a-InGaZnO₄ model prepared by cooling at 3 K/ps, Zn atom (bonded to 4 O; 2.27 Å from the defect) at interstitial H (charge -1; as H on metal; nearest metals In at 1.8 Å, Zn at 1.9 Å, Zn at 2.1 Å, Zn at 2.3 Å and In at 3.2 Å) by r²SCAN (remark: not checked against measurements; a learned potential made the glass; usually not the lowest form at this charge; includes a lasting rearrangement of the glass; without the cell's charged background, about 0.2 eV higher per unit of positive charge; with the core hole its sign may differ) -> initial-state Zn 1s core-level binding energy shift relative to the Zn average in the defect-free film 0.00 eV, initial-state Zn 1s core-level binding energy shift relative to the same atom in the defect-free structure -0.13 eV
(-111) surface of monoclinic HfO₂, bare at first, after ligand exchange of 6.9 O per nm² at a ratio of 2 Br per O, 1.31 nm² cell by r2SCAN+rVV10 (remark: a rebuilt layer, which a real surface needn't reach) -> modification-induced vacuum level shift, measured against the potential deep inside the slab 2.04 eV